Relaxed structures from a DFT study of Cl on C's site next to Ti on Si's site in SiC (P63mc); 4H polytype

They can include metastable forms, forms that only their symmetry keeps from distorting, and reference structures, such as a clean host or a free molecule. Many lattices were held, and may come from another functional. Learned potentials proposed many of the starting structures, and made any amorphous part.

A supercell with the defect (47 C, 1 Cl, 47 Si and 1 Ti atoms, charge -1, net moment 2 μB), relaxed in r2SCAN:
96
Lattice="9.2337 5.3311 0 -9.2337 5.3311 0 0 5.3311 10.0772" pbc="T T T"
Si 4.612 2.668 0.006
Si 1.534 8.004 0.007
Cl -1.553 2.68 1.744
C 1.584 2.721 1.84
C -6.109 5.305 1.848
C -0.031 10.596 1.842
C 3.078 5.339 1.887
C 6.136 5.297 1.882
C -3.097 5.369 1.886
C 0.021 5.372 1.883
C -4.628 7.99 1.901
C -1.547 7.995 1.892
C 1.537 8.012 1.903
C 4.578 7.997 1.88
Si -4.617 4.442 2.503
Si 1.546 4.449 2.502
Si 4.588 4.415 2.521
Si -6.194 7.056 2.532
Si -3.091 7.143 2.533
Si 3.044 7.104 2.521
Si 0.007 7.152 2.531
Si -1.541 9.765 2.513
Si 1.563 9.837 2.535
Si -1.533 4.757 2.594
Si 5.89 6.951 2.59
Si -8.654 6.774 2.705
C 1.547 4.437 4.399
C -1.536 4.459 4.409
C -6.141 7.105 4.423
C -3.071 7.111 4.431
C -0.002 7.114 4.431
C 3.081 7.099 4.41
C 6.145 7.103 4.404
C -4.617 9.768 4.415
C -1.535 9.77 4.421
C 1.546 9.758 4.427
C 4.616 9.769 4.397
C 0.021 12.432 4.432
Si -3.101 5.334 5.041
Si 0.027 5.335 5.04
Si 3.08 5.327 5.041
Si -4.619 7.992 5.044
Si 1.549 7.99 5.045
Si 4.601 8.006 5.044
Si 7.705 7.995 5.009
Si -3.076 10.651 5.04
Si 3.074 10.663 5.042
Si -7.673 7.998 5.059
Si -1.538 8 5.093
Si 0.011 10.652 5.057
C 0.019 5.315 6.902
C -4.638 7.989 6.912
C 1.563 7.985 6.913
C 4.616 7.999 6.913
C 6.135 10.644 6.901
C -6.156 10.661 6.927
C -3.082 10.69 6.902
C 0.005 10.683 6.916
C 3.08 10.661 6.927
C -1.541 13.33 6.901
C 1.544 13.331 6.927
C -1.543 8.001 7.002
Si -1.541 6.14 7.544
Si 1.535 6.223 7.564
Si -6.164 8.887 7.566
Si -3.154 8.932 7.551
Si 0.071 8.924 7.554
Si 3.087 8.888 7.562
Si 6.15 8.876 7.555
Si -4.624 11.564 7.558
Si -1.539 11.551 7.551
Si 1.547 11.561 7.564
Si 4.618 11.555 7.557
Si 0.004 14.206 7.554
C -1.544 5.96 9.355
C 6.138 8.846 9.449
C -6.2 8.89 9.449
C 3.123 8.898 9.445
C -3.311 9.027 9.37
C 0.22 9.021 9.366
C -4.642 11.592 9.443
C -1.54 11.553 9.446
C 4.624 11.557 9.449
C 0.012 14.174 9.441
C 1.53 6.225 9.454
Ti -1.552 8.002 9.451
C 1.567 11.59 9.456
Si -4.656 8.019 10.053
Si 1.574 8.028 10.051
Si 6.158 10.622 10.051
Si -6.15 10.66 10.061
Si -3.113 10.694 10.054
Si 0.035 10.688 10.053
Si 3.082 10.664 10.069
Si -1.538 13.331 10.07
Si -0.012 15.947 10.054

A supercell with the defect (47 C, 1 Cl, 47 Si and 1 Ti atoms, charge -1, net moment 2 μB), relaxed in HSE06:
96
Lattice="9.2337 5.3311 0 -9.2337 5.3311 0 0 5.3311 10.0772" pbc="T T T"
Si 4.612 2.669 0.005
Si 1.534 8.004 0.007
Cl -1.555 2.68 1.765
C 1.587 2.72 1.842
C -6.109 5.305 1.848
C -0.029 10.593 1.844
C 3.079 5.339 1.887
C 6.136 5.297 1.882
C -3.097 5.37 1.886
C 0.02 5.372 1.883
C -4.626 7.99 1.901
C -1.546 7.994 1.892
C 1.538 8.01 1.903
C 4.578 7.996 1.879
Si -4.617 4.442 2.503
Si 1.547 4.448 2.502
Si 4.587 4.414 2.521
Si -6.19 7.058 2.53
Si -3.091 7.143 2.533
Si 3.043 7.104 2.52
Si 0.008 7.153 2.531
Si -1.54 9.764 2.514
Si 1.564 9.833 2.533
Si -1.534 4.756 2.593
Si 5.89 6.952 2.589
Si -8.648 6.77 2.709
C 1.546 4.438 4.399
C -1.536 4.46 4.409
C -6.141 7.106 4.42
C -3.07 7.112 4.43
C -0.003 7.114 4.431
C 3.081 7.099 4.409
C 6.144 7.103 4.404
C -4.617 9.769 4.414
C -1.536 9.769 4.421
C 1.545 9.758 4.425
C 4.615 9.769 4.397
C 0.019 12.433 4.433
Si -3.102 5.335 5.04
Si 0.027 5.336 5.04
Si 3.08 5.327 5.041
Si -4.619 7.992 5.043
Si 1.549 7.989 5.044
Si 4.6 8.006 5.044
Si 7.704 7.995 5.009
Si -3.076 10.651 5.039
Si 3.073 10.664 5.039
Si -7.673 7.998 5.058
Si -1.538 8 5.093
Si 0.011 10.653 5.055
C 0.019 5.315 6.901
C -4.637 7.99 6.911
C 1.562 7.985 6.912
C 4.616 7.999 6.914
C 6.135 10.645 6.9
C -6.155 10.661 6.927
C -3.082 10.69 6.901
C 0.004 10.683 6.915
C 3.079 10.661 6.926
C -1.541 13.331 6.901
C 1.544 13.331 6.927
C -1.543 8.001 7
Si -1.541 6.141 7.545
Si 1.536 6.222 7.564
Si -6.163 8.887 7.567
Si -3.153 8.931 7.553
Si 0.071 8.924 7.555
Si 3.086 8.889 7.563
Si 6.15 8.877 7.556
Si -4.624 11.563 7.558
Si -1.539 11.551 7.551
Si 1.546 11.561 7.564
Si 4.618 11.555 7.557
Si 0.004 14.207 7.556
C -1.544 5.954 9.353
C 6.138 8.845 9.45
C -6.202 8.89 9.449
C 3.124 8.899 9.446
C -3.318 9.031 9.368
C 0.226 9.025 9.364
C -4.643 11.594 9.443
C -1.54 11.553 9.446
C 4.623 11.557 9.449
C 0.012 14.173 9.442
C 1.53 6.224 9.454
Ti -1.551 8.002 9.46
C 1.568 11.591 9.456
Si 6.158 10.62 10.049
Si -4.657 8.021 10.05
Si 1.575 8.029 10.051
Si -6.15 10.661 10.059
Si -3.116 10.694 10.052
Si 0.037 10.688 10.051
Si 3.082 10.664 10.067
Si -1.538 13.33 10.069
Si -0.012 15.945 10.053

A supercell with the defect (47 C, 1 Cl, 47 Si and 1 Ti atoms, charge -1, net moment 2 μB), relaxed in PBEsol:
96
Lattice="9.2337 5.3311 0 -9.2337 5.3311 0 0 5.3311 10.0772" pbc="T T T"
Si 4.622 2.67 0.004
Si 1.539 7.998 0.005
Cl -1.551 2.685 1.698
C 1.578 2.677 1.871
C -6.157 5.332 1.884
C 3.076 5.33 1.882
C 6.156 5.277 1.866
C -3.121 5.367 1.876
C 0.05 5.367 1.868
C -4.617 7.998 1.899
C -1.54 8.001 1.888
C 1.534 7.997 1.9
C 4.567 8.018 1.871
C 0.008 10.621 1.876
Si -4.628 4.449 2.503
Si 1.55 4.448 2.503
Si 4.602 4.437 2.524
Si -6.135 7.089 2.521
Si -3.071 7.133 2.542
Si -0.006 7.128 2.538
Si 3.06 7.091 2.528
Si -1.538 9.762 2.514
Si 1.564 9.764 2.522
Si 0.308 1.599 2.613
Si -1.53 4.875 2.63
Si 5.789 6.89 2.628
C 1.55 4.434 4.396
C -1.535 4.458 4.42
C -6.151 7.099 4.41
C -3.073 7.111 4.436
C 0.003 7.11 4.435
C 3.079 7.098 4.413
C 6.145 7.101 4.416
C -4.613 9.763 4.415
C -1.533 9.765 4.419
C 1.546 9.766 4.414
C 4.616 9.767 4.398
C 0.017 12.431 4.415
Si -3.098 5.332 5.046
Si 0.028 5.333 5.044
Si 3.084 5.326 5.041
Si -7.674 8.001 5.047
Si -4.622 7.988 5.042
Si 1.551 7.992 5.044
Si 7.697 8 5.018
Si -3.076 10.649 5.043
Si 0.007 10.648 5.044
Si 3.079 10.657 5.042
Si -1.535 7.994 5.1
Si 4.602 8.003 5.05
C 0.027 5.312 6.907
C -4.642 7.982 6.912
C 1.569 7.987 6.913
C 4.618 7.996 6.92
C 6.136 10.64 6.909
C -6.154 10.66 6.928
C -3.078 10.688 6.907
C 0.01 10.688 6.908
C 3.083 10.659 6.926
C -1.535 13.326 6.908
C 1.544 13.328 6.919
C -1.536 7.997 7.009
Si -1.536 6.134 7.538
Si -3.155 8.928 7.539
Si 0.079 8.927 7.542
Si 1.539 6.224 7.564
Si -6.164 8.888 7.566
Si 3.091 8.887 7.564
Si 6.153 8.871 7.555
Si -1.535 11.547 7.557
Si -4.623 11.56 7.561
Si 1.552 11.561 7.559
Si 4.622 11.553 7.565
Si 0.008 14.204 7.556
C -1.528 5.98 9.365
Ti -1.543 8.005 9.379
C 6.147 8.846 9.445
C -3.285 9.011 9.373
C 0.216 9.005 9.372
C -4.638 11.586 9.45
C 1.572 11.587 9.448
C 0.019 14.178 9.445
C 1.539 6.223 9.455
C -6.193 8.893 9.452
C 3.125 8.895 9.451
C -1.534 11.552 9.451
C 4.627 11.555 9.455
Si -4.65 8.017 10.057
Si 1.584 8.014 10.053
Si 6.164 10.62 10.054
Si -6.149 10.661 10.072
Si -3.107 10.688 10.06
Si 0.041 10.688 10.054
Si 3.083 10.66 10.071
Si -1.533 13.334 10.072
Si 0.009 15.949 10.056

A supercell with the defect (47 C, 1 Cl, 47 Si and 1 Ti atoms, charge -1, net moment 2 μB), relaxed in RPBE:
96
Lattice="9.2337 5.3311 0 -9.2337 5.3311 0 0 5.3311 10.0772" pbc="T T T"
Si -4.611 8 0.004
Si 1.54 7.998 0.005
Cl -1.549 2.682 1.733
C 1.579 2.676 1.871
C -6.157 5.331 1.884
C 3.074 5.328 1.879
C 6.158 5.274 1.864
C -3.123 5.365 1.873
C 0.053 5.366 1.865
C -4.616 7.998 1.9
C -1.539 8.002 1.886
C 1.535 7.996 1.901
C 4.567 8.02 1.868
C 0.009 10.621 1.876
Si -4.627 4.449 2.502
Si 1.551 4.447 2.502
Si 4.602 4.439 2.525
Si -6.133 7.09 2.521
Si -3.068 7.131 2.542
Si -0.008 7.126 2.537
Si 3.063 7.089 2.528
Si -1.537 9.762 2.513
Si 1.564 9.763 2.523
Si 0.307 1.6 2.611
Si -1.53 4.897 2.637
Si 5.772 6.88 2.633
C 1.549 4.435 4.395
C -1.535 4.459 4.422
C -6.151 7.099 4.41
C -3.073 7.112 4.436
C 0.003 7.112 4.434
C 3.078 7.099 4.413
C 6.144 7.101 4.417
C -4.614 9.763 4.416
C -1.534 9.766 4.417
C 1.546 9.767 4.414
C 4.616 9.767 4.397
C 0.017 12.432 4.414
Si -3.098 5.334 5.046
Si 0.027 5.335 5.044
Si 3.084 5.327 5.04
Si -7.674 8.002 5.046
Si -4.622 7.988 5.042
Si 1.55 7.992 5.043
Si 4.602 8.003 5.05
Si 7.696 8 5.017
Si -3.077 10.649 5.043
Si 0.007 10.648 5.043
Si 3.08 10.658 5.041
Si -1.535 7.995 5.097
C 0.028 5.312 6.907
C -4.642 7.983 6.911
C 1.569 7.987 6.912
C 4.618 7.996 6.92
C 6.136 10.641 6.909
C -6.154 10.66 6.927
C -3.078 10.687 6.906
C 0.01 10.688 6.906
C 3.084 10.659 6.926
C -1.534 13.326 6.907
C 1.544 13.328 6.918
C -1.535 7.997 7.002
Si -1.536 6.136 7.54
Si -3.152 8.926 7.541
Si 0.078 8.927 7.542
Si 1.539 6.224 7.563
Si -6.164 8.888 7.565
Si 3.091 8.887 7.564
Si 6.153 8.872 7.554
Si -1.535 11.547 7.557
Si -4.623 11.559 7.561
Si 1.552 11.561 7.558
Si 4.623 11.554 7.565
Si 0.008 14.205 7.555
C -1.529 5.969 9.364
Ti -1.54 8.002 9.4
C 6.146 8.843 9.444
C -3.291 9.014 9.371
C 0.225 9.011 9.37
C -4.64 11.587 9.449
C 1.574 11.588 9.447
C 0.02 14.176 9.445
C 1.538 6.224 9.454
C -6.195 8.893 9.451
C 3.127 8.894 9.45
C -1.534 11.55 9.45
C 4.629 11.555 9.455
Si -4.651 8.019 10.055
Si 1.585 8.016 10.052
Si 6.164 10.616 10.052
Si -6.15 10.661 10.071
Si -3.11 10.687 10.058
Si 0.044 10.689 10.053
Si 3.084 10.66 10.069
Si -1.533 13.333 10.07
Si 0.008 15.946 10.055
